DFT results

Compound  Case  Functional  Remark  Formation energy (charge +1) [eV]  Formation energy (charge 0) [eV]  Formation energy (charge -1) [eV]
V_N near the Si3N4/Si(111) interface  1.2 Å into a-Si3N4 from interface 2, 3 Si neighbors (EF = E_VBM of Si, μ set by N2 molecules)  r2SCAN  one site in one model; not checked against measurements  4.20  4.32  5.08